Calculated properties

## CrUMoO6 in P-31c
r2SCAN+U results
size of the Mo NMR quadrupolar coupling C_Q: 0.353 MHz
Mo NQR frequency ν_NQR (highest line): 0.106 MHz
V_zz at the O nucleus: -5.00 ×10²¹ V/m²
EFG asymmetry parameter η at the O site: 0.70
size of the O NMR quadrupolar coupling C_Q: 3.09 MHz
O NQR frequency ν_NQR (highest line): 0.860 MHz

## CaIn2Pt2 in P21/m
r2SCAN results
shortest Pt–In bond length: 2.64 angstrom
shortest Ca–Pt bond length: 2.95 angstrom

## Sr2Zn3Ga2 in C2/m
r2SCAN results
formation enthalpy: -0.33 eV atom⁻¹

## Ir8NiRh2 in C2/m
r2SCAN results
magnitude of the Ni spin magnetic moment with spin-orbit coupling: 0.10 Bohr magnetons

## C26H26Br2O2P2 in P-1
r2SCAN+rVV10 results
V/N: 10.4 Å^3/atom

## BaMnO6Rh in P312
r2SCAN results
modulus of elasticity in shear: 40.1 GPa
Young's modulus of elasticity: 106 GPa
ν: 0.33
calculated density: 5.07 g/cm³
incompressibility K: 96.0 GPa
universal elastic anisotropy (A_U): 1.1

## cubic IrNiO6Sr2
r2SCAN+U results
mean atoms-in-molecules (AIM) charge on Sr: 1.65 e
mean atoms-in-molecules (AIM) charge on Ni: 1.43 e
mean atoms-in-molecules (AIM) charge on Ir: 2.26 e
mean atoms-in-molecules (AIM) charge on O: -1.17 e

## Ba2MgS3 in Pnma
HSE06 results
calculated VBM–CBM gap: 3.18 eV

## potassium ferricyanide (K3Fe(CN)6), 1M polytype
r2SCAN results
valence-band effective DOS at room temperature: 9.7e+20 cm^-3
VB1–VB2 splitting in the spin channel of the VBM: 0.00 eV
energy separation between the spin-up and spin-down valence-band maxima: 0.59 eV

## hexagonal Cs2F6FeNa
r2SCAN+U results
calculated VBM–CBM gap: 3.87 eV

## C16H10CdN4O4S2 in P-1
r2SCAN+rVV10 shifted to the HSE06 gap results
refractive index for 589 nm light polarised at an angle of 52° to the a-axis: 1.65
refractive index for 589 nm light polarised at an angle of 48° to the a-axis: 1.99
refractive index at 41° from [001] at a wavelength of 589 nm: 2.30

## Ba2CuMgNi2F14 in P-1
r2SCAN+U results
electron occupation of the 5p subshell per barium atom: 6.0
centre of gravity of the occupied Ba 5p states with respect to the Fermi energy: -9.85 eV
electron occupation of the 3d subshell per copper atom: 8.8
centre of gravity of the occupied Cu 3d states with respect to the Fermi energy: -5.21 eV
electron occupation of the 3d subshell per nickel atom: 8.0
centre of gravity of the occupied Ni 3d states with respect to the Fermi energy: -2.92 eV